When gaseous MoCp2Me2⁻ (doublet, anion of: bis(cyclopentadienyl)dimethylmolybdenum) is calculated with ωB97X-D3(BJ), the highest Hirshfeld spin population on one cyclopentadienyl ligand is 0.21 and the Hirshfeld spin on each CH₃ ligand is 0.02.